Calculated properties

With GGA-PBEsol, we obtain for Mn₄RuZr₅ (space group P4/mmm, #123) an E_f of -0.18 eV/atom.